Relaxed structures from a DFT study of In on Ga's site at the perfect screw dislocation in GaP (F-43m)

They can include metastable forms and reference structures, such as a clean host or a free molecule. Learned potentials proposed many of the starting structures, and made any amorphous part.

The defect in the dipole's cell (Ga287InP288), relaxed in r2SCAN:
576
Lattice="20.4179 -18.8984 1.9269 19.8643 18.8984 -1.9277 0 0 15.4207" pbc="T T T"
Ga 28.944 9.838 -0.939
P 13.311 8.982 -0.711
P 26.704 9.1 -0.729
Ga 13.307 6.623 -0.643
Ga 15.535 9.786 -0.57
Ga 24.451 13.036 -0.574
P 17.796 5.888 -0.481
P 24.48 5.951 -0.542
Ga 20.018 6.697 -0.466
P 20.008 9.058 -0.507
Ga 22.233 9.867 -0.546
P 15.535 12.147 -0.536
P 22.224 12.229 -0.488
Ga 17.754 12.957 -0.453
Ga 17.825 3.53 -0.341
P 17.736 15.316 -0.311
Ga 19.946 16.138 -0.285
Ga 39.157 0.387 0.023
P 19.873 18.492 -0.03
Ga 5.565 0.459 0.097
Ga 28.869 0.56 0.221
P 24.588 -3.553 0.368
Ga 13.574 -2.843 0.367
P 5.476 2.806 0.37
Ga 34.588 3.47 0.407
In 26.956 -2.693 0.545
P 32.367 2.631 0.562
Ga 7.701 3.554 0.609
Ga 11.348 -6.053 0.741
P 11.392 -3.735 0.661
P 7.702 5.925 0.713
P 29.224 -6.678 0.819
Ga 30.08 6.688 0.865
P 30.083 9.051 0.942
Ga 9.934 6.668 1.031
P 9.94 9.034 0.955
P 9.088 -6.7 1.071
Ga 31.443 -5.904 1.16
Ga 27.831 3.68 1.245
P 27.826 6.01 1.168
Ga 12.18 9.781 1.17
Ga 25.589 9.886 1.239
P 31.425 -3.508 1.252
P 12.238 2.677 1.296
P 14.439 5.856 1.328
P 25.59 12.252 1.308
Ga 16.665 6.656 1.424
Ga 23.363 6.733 1.394
P 16.658 9.018 1.375
P 23.359 9.093 1.366
Ga 18.881 9.825 1.421
Ga 14.408 12.933 1.377
P 4.555 -3.499 1.519
Ga 33.671 -2.807 1.523
Ga 6.767 -2.662 1.451
P 10.302 -0.553 1.502
P 25.618 2.828 1.529
Ga 14.454 3.494 1.471
P 21.141 5.921 1.469
P 18.871 12.185 1.47
Ga 21.092 12.996 1.464
P 18.948 2.742 1.622
Ga 21.163 3.56 1.605
P 21.061 15.354 1.616
P 33.526 -0.456 1.826
Ga 12.44 0.353 1.845
Ga 25.576 0.462 1.825
P 16.822 -0.434 1.949
P 23.406 -0.378 1.906
Ga 2.2 0.421 1.926
Ga 19.026 0.389 1.898
Ga 35.772 0.359 1.927
P 6.686 -0.324 2.005
P 19.226 -16.156 2.2
Ga 21.44 -15.338 2.217
P 21.307 -3.549 2.212
Ga 16.881 -2.791 2.19
Ga 23.514 -2.728 2.25
P 14.669 -3.605 2.314
P 35.73 2.707 2.289
Ga 4.362 3.585 2.31
P 21.415 -12.978 2.35
Ga 16.935 -12.251 2.393
Ga 23.638 -12.175 2.424
P 16.929 -9.888 2.445
Ga 19.153 -9.08 2.398
P 19.14 -6.719 2.351
Ga 14.681 -5.964 2.443
Ga 21.361 -5.908 2.356
P 14.708 -13.059 2.487
P 23.634 -9.812 2.453
P 25.865 -6.643 2.513
Ga 10.196 -2.801 2.498
Ga 25.86 -9.005 2.584
P 8.825 2.885 2.623
Ga 31.218 3.493 2.623
Ga 12.458 -9.108 2.652
P 12.459 -6.752 2.667
Ga 28.122 -5.911 2.722
P 28.207 -3.549 2.664
P 31.22 5.864 2.722
Ga 28.888 0.554 2.843
Ga 8.744 0.564 2.896
Ga 28.949 9.856 2.919
P 11.08 5.868 3.025
P 32.603 -6.759 3.082
Ga 7.964 -5.862 3.059
P 28.965 2.877 3.122
Ga 11.079 3.496 3.121
Ga 26.708 6.743 3.145
P 13.301 9.015 3.147
P 26.711 9.103 3.14
P 7.987 -3.485 3.219
Ga 13.308 6.648 3.215
Ga 30.392 -2.811 3.285
P 24.48 5.963 3.32
P 20.006 9.051 3.347
Ga 15.531 9.798 3.285
Ga 22.23 9.861 3.309
P 15.524 12.16 3.319
Ga 24.449 13.027 3.275
P 34.817 -3.606 3.432
Ga 24.495 3.607 3.444
P 17.789 5.877 3.374
Ga 20.012 6.69 3.388
P 22.224 12.221 3.365
Ga 17.747 12.965 3.404
Ga 3.409 -2.723 3.504
P 15.589 2.701 3.456
Ga 17.811 3.516 3.515
P 17.72 15.326 3.547
Ga 37.03 -2.791 3.555
P 22.286 2.78 3.551
Ga 19.933 16.144 3.575
P 26.826 -0.337 3.725
P 3.266 -0.378 3.834
P 20.147 -0.405 3.847
P 36.965 -0.434 3.795
Ga 15.629 0.356 3.818
Ga 22.339 0.424 3.815
Ga 39.17 0.388 3.845
P 19.847 18.499 3.838
P 13.382 -0.46 3.918
Ga 5.447 0.427 3.918
Ga 32.587 0.355 3.902
P 22.565 -16.123 4.121
P 17.996 -3.582 4.134
Ga 20.203 -2.76 4.111
Ga 18.089 -15.38 4.157
P 24.694 -3.501 4.225
Ga 13.522 -2.81 4.221
P 30.452 -0.555 4.246
P 5.487 2.797 4.227
P 18.066 -13.018 4.3
Ga 20.289 -12.207 4.286
P 20.281 -9.845 4.327
P 22.498 -6.674 4.307
Ga 18.026 -5.941 4.273
Ga 26.912 -2.672 4.341
Ga 34.596 3.495 4.279
P 24.759 -12.956 4.358
Ga 15.812 -9.11 4.389
Ga 22.507 -9.037 4.364
P 15.807 -6.751 4.356
Ga 24.725 -5.866 4.397
Ga 13.589 -12.27 4.459
Ga 26.984 -12.17 4.53
P 13.589 -9.912 4.53
P 26.985 -9.813 4.535
P 11.277 -3.509 4.497
P 32.38 2.68 4.451
Ga 7.69 3.67 4.506
Ga 11.299 -5.904 4.59
P 7.685 6 4.582
P 29.242 -6.729 4.7
Ga 30.073 6.67 4.713
Ga 29.227 -9.083 4.768
P 9.947 9.035 4.82
P 30.078 9.037 4.79
P 9.08 -6.674 4.933
Ga 9.94 6.674 4.89
Ga 31.5 -6.064 5.013
P 27.841 5.926 5.031
P 31.562 -3.745 5.113
Ga 27.841 3.555 5.133
Ga 12.183 9.783 5.061
Ga 25.578 9.891 5.093
P 12.225 2.628 5.18
P 14.433 5.838 5.179
P 16.657 9.014 5.224
P 23.353 9.091 5.224
P 25.574 12.249 5.167
Ga 14.41 12.926 5.25
Ga 6.786 -2.699 5.279
Ga 14.446 3.469 5.334
P 21.136 5.921 5.324
Ga 16.659 6.649 5.278
Ga 23.356 6.731 5.254
Ga 18.882 9.824 5.274
P 18.876 12.186 5.319
Ga 21.098 13 5.315
P 4.562 -3.513 5.366
Ga 33.735 -2.844 5.388
P 25.616 2.806 5.372
Ga 8.716 0.521 5.513
P 18.945 2.743 5.474
Ga 21.159 3.562 5.457
P 21.073 15.361 5.462
Ga 25.707 0.456 5.637
P 33.786 -0.487 5.702
P 16.817 -0.441 5.745
Ga 19.012 0.387 5.722
P 6.578 -0.374 5.792
P 23.488 -0.366 5.757
Ga 2.192 0.422 5.811
Ga 35.936 0.364 5.788
Ga 12.351 0.316 5.914
P 19.226 -16.157 6.05
Ga 16.869 -2.795 6.032
Ga 21.44 -15.342 6.066
P 14.66 -3.614 6.139
P 21.343 -3.539 6.065
Ga 23.56 -2.715 6.101
P 35.759 2.705 6.139
Ga 4.358 3.585 6.15
P 21.417 -12.982 6.203
P 19.15 -6.71 6.21
Ga 21.373 -5.9 6.213
Ga 16.941 -12.24 6.252
Ga 23.64 -12.175 6.279
P 16.935 -9.878 6.305
P 23.632 -9.815 6.307
Ga 19.159 -9.072 6.255
Ga 14.678 -5.973 6.284
P 14.717 -13.041 6.354
Ga 25.862 -9.025 6.434
P 25.855 -6.662 6.362
P 28.094 -3.52 6.377
P 8.821 2.759 6.413
Ga 12.452 -9.116 6.473
P 12.45 -6.755 6.462
Ga 28.087 -5.885 6.541
P 30.435 -0.571 6.55
Ga 31.181 3.502 6.506
Ga 10.194 -2.895 6.566
P 31.206 5.871 6.582
Ga 28.943 9.836 6.771
Ga 7.943 -5.874 6.927
Ga 30.343 -2.895 6.901
P 10.289 -0.571 6.908
P 11.069 5.857 6.876
P 32.602 -6.757 7.003
P 28.962 2.763 7.041
Ga 11.041 3.492 6.952
Ga 26.701 6.745 6.97
P 13.315 8.979 7.001
P 26.704 9.098 6.981
P 7.946 -3.512 7.106
Ga 13.308 6.62 7.069
Ga 15.538 9.784 7.141
Ga 24.45 13.036 7.137
P 17.795 5.889 7.23
P 24.481 5.944 7.167
Ga 20.016 6.698 7.244
P 20.008 9.059 7.203
Ga 22.231 9.87 7.165
P 15.538 12.144 7.175
P 22.224 12.231 7.223
P 34.82 -3.613 7.326
P 15.613 2.709 7.317
Ga 24.497 3.583 7.303
Ga 17.757 12.956 7.258
Ga 37.028 -2.794 7.43
Ga 3.423 -2.715 7.352
P 22.28 2.777 7.401
Ga 17.823 3.531 7.37
P 17.741 15.316 7.399
Ga 19.95 16.138 7.425
Ga 32.497 0.318 7.543
Ga 22.33 0.42 7.64
P 3.348 -0.366 7.693
P 20.121 -0.402 7.688
P 26.72 -0.375 7.655
P 36.964 -0.44 7.712
Ga 15.788 0.366 7.668
Ga 39.159 0.388 7.733
P 19.874 18.493 7.681
P 13.638 -0.487 7.755
Ga 5.565 0.459 7.807
Ga 28.857 0.522 7.94
P 22.559 -16.12 7.98
Ga 18.104 -15.37 8.013
P 17.99 -3.575 7.982
Ga 20.204 -2.757 7.953
Ga 20.295 -12.205 8.139
Ga 18.019 -5.936 8.126
P 24.702 -3.514 8.087
Ga 13.57 -2.843 8.078
P 5.476 2.806 8.081
Ga 34.588 3.47 8.118
P 18.074 -13.012 8.154
P 24.762 -12.952 8.216
P 20.285 -9.844 8.181
Ga 15.803 -9.104 8.245
Ga 22.51 -9.038 8.22
P 15.796 -6.741 8.212
P 22.501 -6.678 8.163
Ga 26.928 -2.7 8.189
Ga 13.577 -12.254 8.318
Ga 24.727 -5.873 8.252
P 32.367 2.631 8.275
Ga 7.701 3.554 8.319
Ga 26.982 -12.149 8.414
P 13.571 -9.885 8.385
P 26.987 -9.793 8.403
P 11.39 -3.736 8.371
P 7.702 5.924 8.423
P 29.226 -6.682 8.533
Ga 11.347 -6.054 8.451
Ga 29.23 -9.052 8.618
Ga 30.078 6.685 8.575
Ga 9.936 6.663 8.741
P 9.944 9.027 8.662
P 30.081 9.049 8.651
P 9.087 -6.701 8.781
Ga 31.445 -5.907 8.872
Ga 27.83 3.673 8.95
P 27.825 6.004 8.875
Ga 12.182 9.779 8.88
Ga 25.589 9.885 8.948
P 31.426 -3.511 8.966
P 12.238 2.677 9.007
P 14.44 5.855 9.04
P 25.59 12.252 9.018
Ga 16.665 6.656 9.136
Ga 23.362 6.732 9.1
P 16.659 9.017 9.086
P 23.358 9.093 9.074
Ga 18.882 9.825 9.132
Ga 14.41 12.931 9.087
P 4.555 -3.498 9.229
Ga 33.672 -2.809 9.237
Ga 6.767 -2.662 9.161
P 10.302 -0.553 9.212
P 25.626 2.8 9.226
Ga 14.453 3.493 9.182
P 21.141 5.92 9.178
P 18.872 12.185 9.181
Ga 21.092 12.997 9.175
P 18.947 2.743 9.331
Ga 21.161 3.559 9.314
P 21.062 15.354 9.327
P 33.528 -0.458 9.538
Ga 25.585 0.428 9.527
P 23.404 -0.379 9.617
Ga 2.2 0.422 9.636
Ga 12.44 0.352 9.556
Ga 19.025 0.389 9.606
Ga 35.774 0.359 9.638
P 16.82 -0.434 9.658
P 6.686 -0.324 9.715
P 19.227 -16.155 9.91
Ga 21.441 -15.336 9.927
P 21.331 -3.547 9.912
Ga 16.878 -2.791 9.897
Ga 23.545 -2.726 9.949
P 14.667 -3.606 10.023
P 35.73 2.706 9.999
Ga 4.362 3.586 10.02
P 21.416 -12.977 10.06
Ga 16.936 -12.25 10.103
Ga 23.639 -12.172 10.134
Ga 19.155 -9.078 10.107
P 19.144 -6.716 10.059
Ga 21.366 -5.906 10.065
P 14.709 -13.058 10.197
P 16.93 -9.886 10.155
P 23.636 -9.809 10.163
P 25.866 -6.64 10.223
Ga 14.68 -5.965 10.152
P 28.131 -3.485 10.23
Ga 10.195 -2.801 10.209
Ga 25.863 -9.003 10.294
P 8.825 2.885 10.334
Ga 31.219 3.496 10.334
Ga 12.456 -9.109 10.361
P 12.459 -6.753 10.376
Ga 28.107 -5.863 10.402
P 31.221 5.866 10.432
Ga 8.744 0.564 10.606
Ga 28.883 0.564 10.556
Ga 28.949 9.856 10.628
P 11.08 5.868 10.736
P 32.606 -6.761 10.792
Ga 7.963 -5.862 10.769
P 28.966 2.884 10.831
Ga 11.079 3.496 10.833
P 26.711 9.103 10.849
P 7.986 -3.485 10.929
Ga 13.308 6.648 10.926
Ga 26.709 6.742 10.852
P 13.301 9.016 10.859
Ga 30.342 -2.801 10.963
P 24.481 5.959 11.021
Ga 15.531 9.798 10.996
Ga 22.23 9.86 11.019
P 15.525 12.16 11.03
Ga 24.449 13.027 10.986
P 34.828 -3.608 11.137
Ga 24.498 3.603 11.136
P 17.79 5.877 11.085
Ga 20.013 6.69 11.097
P 20.006 9.051 11.057
P 22.224 12.221 11.076
Ga 17.747 12.965 11.115
Ga 3.41 -2.723 11.215
P 15.589 2.701 11.167
Ga 17.812 3.516 11.226
Ga 37.037 -2.791 11.263
P 22.286 2.78 11.258
P 17.721 15.326 11.258
Ga 19.934 16.144 11.286
P 26.822 -0.32 11.442
P 3.267 -0.377 11.545
P 36.967 -0.434 11.505
Ga 15.629 0.356 11.528
Ga 22.334 0.424 11.523
P 19.848 18.499 11.549
P 13.382 -0.46 11.629
P 20.143 -0.405 11.553
Ga 5.447 0.428 11.628
Ga 32.583 0.354 11.611
Ga 39.171 0.388 11.556
P 22.566 -16.122 11.831
P 17.997 -3.582 11.836
Ga 20.205 -2.761 11.805
Ga 18.089 -15.38 11.868
P 24.691 -3.499 11.937
Ga 13.522 -2.81 11.931
P 5.487 2.798 11.938
P 18.066 -13.018 12.01
Ga 20.29 -12.207 11.996
P 20.281 -9.845 12.037
P 22.499 -6.673 12.017
Ga 18.026 -5.941 11.98
Ga 26.905 -2.66 11.988
P 30.443 -0.552 11.951
Ga 34.596 3.495 11.989
P 24.76 -12.954 12.067
Ga 15.812 -9.11 12.098
Ga 22.508 -9.037 12.075
P 15.807 -6.75 12.065
Ga 24.725 -5.863 12.106
Ga 13.59 -12.269 12.169
Ga 26.984 -12.169 12.239
P 13.59 -9.911 12.239
P 26.986 -9.811 12.245
P 11.277 -3.509 12.207
P 32.381 2.681 12.161
Ga 7.69 3.672 12.216
Ga 11.299 -5.904 12.3
P 7.685 6.002 12.292
P 29.239 -6.719 12.379
Ga 30.075 6.675 12.422
Ga 29.227 -9.074 12.462
P 9.944 9.043 12.523
P 30.079 9.04 12.499
P 9.08 -6.674 12.643
Ga 9.939 6.681 12.597
Ga 31.495 -6.056 12.716
P 27.842 5.933 12.741
P 31.563 -3.736 12.787
Ga 27.843 3.563 12.842
Ga 12.18 9.789 12.769
Ga 25.579 9.89 12.803
P 12.226 2.63 12.891
P 14.433 5.839 12.891
P 16.656 9.014 12.936
P 23.354 9.088 12.932
P 25.575 12.248 12.877
Ga 6.787 -2.699 12.989
Ga 14.447 3.469 13.045
P 21.137 5.921 13.033
Ga 16.66 6.65 12.989
Ga 23.358 6.728 12.959
Ga 18.882 9.824 12.984
P 18.875 12.186 13.03
Ga 14.407 12.928 12.958
Ga 21.098 12.999 13.026
P 4.563 -3.513 13.077
Ga 33.737 -2.844 13.084
P 25.609 2.835 13.073
Ga 8.716 0.521 13.224
P 18.947 2.742 13.183
Ga 21.161 3.562 13.165
P 21.072 15.36 13.174
Ga 25.686 0.497 13.327
P 33.784 -0.488 13.41
Ga 19.012 0.386 13.431
P 6.579 -0.373 13.503
P 16.817 -0.441 13.455
P 23.481 -0.362 13.464
Ga 2.192 0.422 13.522
Ga 35.934 0.363 13.497
Ga 12.352 0.317 13.625
Ga 16.872 -2.795 13.739
P 19.226 -16.158 13.76
Ga 21.441 -15.343 13.776
P 14.662 -3.613 13.847
P 21.322 -3.541 13.765
Ga 23.529 -2.715 13.795
P 35.758 2.704 13.849
P 21.417 -12.983 13.914
P 19.146 -6.713 13.919
Ga 21.368 -5.903 13.921
Ga 4.359 3.585 13.86
Ga 16.941 -12.241 13.961
Ga 23.64 -12.176 13.989
P 16.933 -9.879 14.015
P 23.632 -9.816 14.017
Ga 19.157 -9.074 13.965
Ga 14.678 -5.972 13.993
P 28.15 -3.548 13.967
P 14.716 -13.041 14.064
Ga 25.861 -9.024 14.143
P 25.854 -6.661 14.072
P 8.821 2.76 14.123
Ga 12.453 -9.113 14.182
P 12.451 -6.753 14.172
Ga 28.093 -5.893 14.229
Ga 31.191 3.517 14.214
Ga 10.195 -2.895 14.277
P 30.427 -0.568 14.253
P 31.211 5.882 14.292
Ga 7.944 -5.874 14.637
Ga 30.362 -2.897 14.585
P 10.29 -0.57 14.619
P 11.067 5.862 14.586
P 32.597 -6.751 14.708
Ga 11.04 3.496 14.662
Ga 26.702 6.748 14.681
P 7.947 -3.512 14.816
P 28.975 2.792 14.75
P 34.816 -3.612 15.03
P 15.615 2.708 15.028
Ga 24.494 3.593 15.016
Ga 37.025 -2.794 15.138
Ga 3.423 -2.715 15.063
P 22.279 2.779 15.112
Ga 32.492 0.318 15.249
P 26.71 -0.24 15.339
P 3.348 -0.366 15.404
P 20.12 -0.401 15.399
P 36.962 -0.44 15.422
Ga 15.79 0.366 15.379
Ga 22.328 0.422 15.351
P 13.64 -0.487 15.466
P 22.559 -16.12 15.69
Ga 18.102 -15.372 15.723
P 17.986 -3.575 15.692
Ga 20.198 -2.756 15.662
Ga 20.292 -12.211 15.85
Ga 18.018 -5.936 15.836
P 18.071 -13.016 15.864
P 24.761 -12.952 15.926
P 20.277 -9.853 15.892
Ga 22.5 -9.052 15.931
P 15.796 -6.74 15.922
P 22.482 -6.697 15.874
Ga 13.581 -12.248 16.028
Ga 15.804 -9.102 15.955
Ga 24.703 -5.898 15.959
Ga 26.982 -12.148 16.124
P 13.573 -9.881 16.096
P 26.986 -9.792 16.113
Ga 29.229 -9.049 16.325
